{"formula": "a-Hf0.5Zr0.5O2/a-SiO2 stack", "case": "Hf atom (bonded to 6 O at 2.02 to 2.22 Å and 1 H at 2.20 Å; bonded to the added H; 3.4 Å into the amorphous Hf0.5Zr0.5O2 from the interface) at interstitial H (charge -2; spin moment 1 μB; 4.5 Å into the amorphous Hf0.5Zr0.5O2 from the interface) in a stack", "xc": "PBEsol ΔSCF on HSE06 geometries", "remark": "atoms' shifts narrowly missed their lab check; one small model of the interface; includes a wider rearrangement of the stack; the frozen core made Hf's shifts 21% too large in test molecules", "initial-state part of the defect-induced Hf 4f BE shift (same atom, with vs. without the defect) [eV]": -0.26}